We ran PBEsol on HSE06 geometries on the V$_{\mathrm{As}}$-Ga$_{\mathrm{As}}$ complex in GaAs (charge +2, spin 1/2, about Cs symmetry, nucleus: As with 4 Ga at 2.39 to 2.47 Å, 3.98 Å from the atom with the most spin, mean of 2 alike) (remark: probably depends on the cell's size) and found that its quadrupole coupling eQVzz/h of ⁷⁵As is 33.5 MHz and its net spin on the atom (in its Voronoi cell) is 0.014 electrons.